Sr0.5Pb0.5HfO3/PbZrO3 on PrScO3(001) | a dielectric-dependent hybrid+SOC | VBM of Sr₀.₅Pb₀.₅HfO₃ relative to PbZrO₃ 0.00926 eV | calculated band gap of Sr₀.₅Pb₀.₅HfO₃ 4.15 eV | calculated band gap of PbZrO₃ 3.37 eV
β-Al₀.₅Ga₁.₅O₃/β-Al₁.₂₅In₀.₅Ga₀.₂₅O₃ heterojunction, strained to β-Al₁.₂₅In₀.₅Ga₀.₂₅O₃ (010) | a dielectric-dependent hybrid+SOC (remark: this method failed a lab check: barrier for holes) | VBM of β-Al₀.₅Ga₁.₅O₃ relative to β-Al₁.₂₅In₀.₅Ga₀.₂₅O₃ 0.232 eV